Calculated properties

We ran PBEsol on TiCo4Al3 [I4/mmm] and found that its cell volume per atom is 11.6 Å^3/atom.
We ran r2SCANh on Ag2 Cu1 Ta1 Te4 [P-42m] (at p = 3 GPa) and found that its theoretical band gap is 1.73 eV.
We ran LDA+U on Ge1 O4 Ti1 [Cmmm] and found that its cell volume per atom is 9.9 Å^3/atom.
In experiments on unstrained Ge1 Se2 (phase not stated), the refractive index is 3.32 (at 589 nm, greatest principal value). When Ge1 Se2 [I-42d] (+3% biaxial strain parallel to (110), zero out-of-plane strain) is calculated with PBEsol, the lowest optical phonon frequency at Γ (imaginary shown as negative) is 41.96 1/cm, the mean clamped-ion dielectric constant is 7.641 and the n_avg (long-wavelength limit, mean over directions) is 2.764.